{"compound": "Y6PN2S3", "space_group": "C2/m", "method": "DFT (r2SCAN)", "C_abs/V of a small sphere in water (400–700 nm) [μm²/μm³]": 20, "C_abs/V of a small sphere in water (700–1350 nm) [μm²/μm³]": 18}
{"compound": "NaOsO2F2", "space_group": "P21/c", "method": "hybrid DFT (HSE06)", "theoretical band gap [eV]": 2.00}
{"compound": "GdYb(PO4)2", "space_group": "I-4m2", "method": "DFT (r2SCAN)", "dNN(P–O) [Å]": 1.54, "dNN(Yb–O) [Å]": 2.31, "dNN(Gd–O) [Å]": 2.33}
{"compound": "Sc5In2Sb", "space_group": "I4/mcm", "method": "DFT (r2SCAN)", "magnitude of the Sb quadrupole coupling constant [MHz]": 16.6, "highest nuclear quadrupole resonance frequency of antimony [MHz]": 4.97}
{"compound": "Pt5In", "space_group": "Cmmm", "method": "DFT (r2SCAN)", "theoretical Eg^SOC [eV]": 0.00}
{"compound": "NiTcBr6", "space_group": "P-31m", "method": "r²SCAN+U+rVV10 shifted to the HSE06 gap", "RI at 589 nm (polarization ⊥ c)": 2.42, "refractive index nc at 589 nm": 2.63}
{"compound": "orthorhombic Rb₂KAuO₂", "space_group": "Pnnm", "method": "r²SCAN+rVV10 shifted to the HSE06 gap", "n (E ∥ a, λ = 589 nm)": 1.95, "n (E ∥ b, λ = 589 nm)": 1.94, "refractive index nc at 589 nm": 1.87}
{"compound": "tetragonal LaTa₂Ru₃", "space_group": "P4/mmm", "method": "DFT (r2SCAN)", "bulk modulus B [GPa]": 174}